DFT results

formula	symmetry	case	functional	result
tetragonal Ge1 Pt2	I4/mmm, No. 139	Bi substitutional on Ge, 1 in 8	r2SCAN	density of states within about 0.4 eV of the Fermi level 0.272 states/eV per atom
tetragonal As3 Cu1 Ir4 La2	P-4m2, No. 115	neutral native As interstitial, 30-atom cell	r2SCAN	density of states within about 0.4 eV of the Fermi level 0.498 states/eV per atom
Bi2Te3-type In2Te3	R-3m	Cu substituting for In, 1 in 14	LDA	density of states within about 0.4 eV of the Fermi level 0.469 states/eV per atom
tetragonal Ir1 Rh6 Zn1	P4/mmm, No. 123	Ag substitutional on Rh (next to 4 Ir and 8 Rh), 1 in 24	HSE06	density of states within about 0.4 eV of the Fermi level 0.615 states/eV per atom
EuBi2O4Cl	P4/mmm	neutral Bi-on-Eu antisite, 32-atom cell	HSE06	density of states within about 0.4 eV of the Fermi level 0.000 states/eV per atom; net spin moment of the cell 18 μB; largest spin moment on one atom 5.987 μB
trigonal Mo2 S8 Sn1 V1	P3m1, No. 156	-	vdW-DF-cx	density of states within about 0.4 eV of the Fermi level 0.206 states/eV per atom; spin polarisation near the Fermi level -21.21 %; largest spin moment on one atom 0.776 μB
SrPdGa2Si	C2	-	PBEsol	density of states within about 0.4 eV of the Fermi level 0.338 states/eV per atom; shear modulus (Hill average) 37.86 GPa; Young's modulus (Hill average) 98.46 GPa; Poisson's ratio (Hill average) 0.300; longitudinal speed of sound in a polycrystal 4.571 km/s; transverse speed of sound in a polycrystal 2.442 km/s
tetragonal C1 N4 Nb1 Ti4	I4/mmm, No. 139	neutral Ti vacancy (next to 6 N), 50-atom cell	PBEsol	density of states within about 0.4 eV of the Fermi level 0.371 states/eV per atom
gamma-Nb4N3	I4/mmm	Ag substituting for Nb (5-fold site), 1 in 20	HSE06	density of states within about 0.4 eV of the Fermi level 0.307 states/eV per atom
monoclinic Cr1 Cu1 O4	C2/c, No. 15	-	r2SCAN	density of states within about 0.4 eV of the Fermi level 0.264 states/eV per atom
monoclinic ordered AlAs0.5Sb0.5	C2/m, No. 12	-	HSE06	density of states within about 0.4 eV of the Fermi level 0.312 states/eV per atom
orthorhombic Al12 Ni1 Ru1	Amm2, No. 38	-	LDA	density of states within about 0.4 eV of the Fermi level 0.410 states/eV per atom
hexagonal Ca3 Co1 In3 Sn2	P-62m, No. 189	neutral Ca vacancy, 27-atom cell	HSEsol	density of states within about 0.4 eV of the Fermi level 0.358 states/eV per atom
trigonal Hf2 Se4 Ta1 Te2	P3m1, No. 156	neutral Se vacancy (site 2 of 4), 36-atom cell	HSE12s	density of states within about 0.4 eV of the Fermi level 0.341 states/eV per atom
cubic In3 Te4	P-43m, No. 215	-	N12	density of states within about 0.4 eV of the Fermi level 0.535 states/eV per atom
hexagonal C2 P1 Ta4 Zn1	P-6m2, No. 187	-	HSE06	density of states within about 0.4 eV of the Fermi level 0.245 states/eV per atom
tetragonal Ir3 Mg1 Zr2	P4/mmm, No. 123	Ni substitutional on Ir (next to 6 Ir, 4 Mg and 4 Zr), 1 in 12	r2SCAN	density of states within about 0.4 eV of the Fermi level 0.509 states/eV per atom
cubic Ni4 Sn1 U1	F-43m, No. 216	Bi substitutional on Sn, 1 in 4	OFR2	density of states within about 0.4 eV of the Fermi level 1.231 states/eV per atom; spin polarisation near the Fermi level 47.71 %; net spin moment of the cell 3.58 μB; largest spin moment on one atom 1.409 μB
trigonal C1 Si6 Sn1	P3m1, No. 156	neutral C on the Si site (site 2 of 6), 32-atom cell	GFN1-xTB (tight binding)	density of states within about 0.4 eV of the Fermi level 0.258 states/eV per atom
tetragonal ordered W0.8Mo0.2	I4/m, No. 87	-	r2SCAN+SOC	density of states within about 0.4 eV of the Fermi level 0.446 states/eV per atom
hexagonal C2 Nb4 Sn1 Zn1	P-6m2, No. 187	neutral Sn on the Nb site (site 1 of 2), 32-atom cell	HSE06	density of states within about 0.4 eV of the Fermi level 0.408 states/eV per atom
Nb2AlC MAX phase	P63/mmc	Sb substituting for Al, 1 in 8	r2SCAN	density of states within about 0.4 eV of the Fermi level 0.372 states/eV per atom
tetragonal Ir2 Ni1 Zr1	P4/mmm, No. 123	Ag substitutional on Ni, 1 in 8	PBEsol	density of states within about 0.4 eV of the Fermi level 0.774 states/eV per atom
orthorhombic ordered Zr1.5Ti0.5WSi2	Amm2, No. 38	-	PBEsol	density of states within about 0.4 eV of the Fermi level 0.406 states/eV per atom; shear modulus (Hill average) 120.6 GPa; Young's modulus (Hill average) 297.1 GPa; highest zone-centre vibration of the computed cell 478.3 cm⁻¹; energy of mixing from Ti2WSi2 and Zr2WSi2 in the P4/mbm structure 18.76 meV/atom; Poisson's ratio (Hill average) 0.232